Computed values

rev-vdW-DF2 gives the elementary step *BOC(CH3)(CHC(CH3)(O)) → *acac + *B over Ir(100) (acac: acetylacetonate) (remark: this method missed its lab check; the barrier may be too low, as DFT didn't follow the whole path) an activation energy (Ea) relative to the adsorbed reactant state of 1.23 eV.

r2SCAN+rVV10//rev-vdW-DF2 predicts that the bond scission of adsorbed Al(C2H5)2 that gives Al(C2H5)* and C2H5* on the Al-terminated (10-11) surface of Ni2Al3 (remark: the same calculation in rev-vdW-DF2 missed its lab check; the saddle has no imaginary mode on a rigid slab) has an activation energy (Ea) relative to the adsorbed reactant state of 0.07 eV.

r2SCAN+rVV10//rev-vdW-DF2 predicts that the reaction Ru(dmbd)(CO)3* → Ru(dmbd)(CO)2* + CO* on Al-terminated RuAl(100) precovered with 6.2 CH3 per nm² (1.61 nm² cell, dmbd: 2,3-dimethylbutadiene) (remark: the same calculation in rev-vdW-DF2 missed its lab check on clean surfaces' barriers; the barrier may be too high, as the path starts above the reactants' lowest state; a lower path may have been missed; DFT didn't follow the whole path) has an activation energy (Ea) relative to the adsorbed reactant state of 1.27 eV and a transition-state energy referenced to the vapor-phase reactant of 0.43 eV.

RPBE//rev-vdW-DF2 gives the CF3CCHC(CF2)O* → CF2CCHC(CF2)O* + F* step on the (101) face of Al/Cu-terminated θ-CuAl2 an activation energy (Ea) relative to the adsorbed reactant state of 0.29 eV.

optB88-vdW//rev-vdW-DF2 predicts that cyclo[CH(SiI)CHCHCHCH](ads) → Cp(ads) + SiI(ads) on Si-terminated ZrSi2(021), axes c < a < b (remark: the same calculation in rev-vdW-DF2 missed its lab check) has an activation energy (Ea) relative to the adsorbed reactant state of 0.24 eV.

optB88-vdW//rev-vdW-DF2 gives the surface step CH3NH* → CH3* + NH* on aluminum/copper-terminated η2-CuAl(001), cell axes b < c < a (remark: the same calculation in rev-vdW-DF2 missed its lab check) an activation energy (Ea) relative to the adsorbed reactant state of 2.19 eV.

RPBE//rev-vdW-DF2 predicts that the SiH3Cl* → SiH2Cl* + H* step on Si-terminated t-MoSi2(112) at a CO precoverage of 9.7 nm⁻² (supercell area of 1.24 nm²) (remark: the surface itself rearranges; the layer rearranges into a lower form than its reference; an adsorbed state may be short-lived; the layer has a lower arrangement that the search missed; counts from the reactant's rearranged layer; the top may be too high, as its layer is in a higher form than the reactant's; may include a further rebuilding of the surface; the reactant is unbound in this method, so this means little; the top lies below the separated reactants or products) has an activation energy (Ea) relative to the adsorbed reactant state of 1.45 eV.

rev-vdW-DF2 gives the elementary step *SiF3N(CH3)2 → *SiF2N(CH3)2 + *F on the Si/Ti-terminated (131) facet of TiSi2 (C54 structure, a < b < c) (remark: this method missed its lab check; DFT didn't follow the whole path) an activation energy (Ea) relative to the adsorbed reactant state of 0.22 eV and a transition-state energy referenced to the vapor-phase reactant of -0.87 eV.

r2SCAN+rVV10//rev-vdW-DF2 gives N2H4* dissociation to 2 NH2* on Ru(10-15) pre-covered with 8.9 O atoms/nm² (A = 1.35 nm²) (remark: the same calculation in rev-vdW-DF2 missed its lab check on clean surfaces' barriers; the layer rearranges into a higher form than its reference, and a lower one may exist; the search may have missed a lower arrangement of the layer) an activation energy (Ea) relative to the adsorbed reactant state of 1.28 eV, an activation energy of the reverse reaction from the separately adsorbed products of 2.07 eV and a TS energy shift, covered minus clean surface, gas-referenced of 0.74 eV.

optB88-vdW//rev-vdW-DF2 predicts that the reaction Zr(CH3)F3* → ZrF3* + CH3* on Al-terminated D023-ZrAl3(110) (remark: the same calculation in rev-vdW-DF2 missed its lab check) has an activation energy (Ea) relative to the adsorbed reactant state of 0.99 eV.

RPBE//rev-vdW-DF2 gives N2O* decomposition to N2* and O* on the (111) face of rhodium carrying 1.9 acetylacetonate groups per square nanometer (1.57 nm² cell, acac: acetylacetonate) (remark: the reactant is unbound in this method, so this means little) an activation energy (Ea) relative to the adsorbed reactant state of 0.10 eV.

optB88-vdW//rev-vdW-DF2 gives the reaction Co(iPr-amd)2* → Co(CH3CH(CH2)NC(CH3)NCH(CH3)CH3)(iPr-amd)* + H* on Co/Si-terminated CoSi(100) precovered with 10.2 H per nm² (1.56 nm² cell, iPr-amd: N,N'-diisopropylacetamidinate) (remark: the same calculation in rev-vdW-DF2 missed its lab check on clean surfaces' barriers; close to its periodic image, so may depend on the cell's size) an activation energy (Ea) relative to the adsorbed reactant state of 0.93 eV.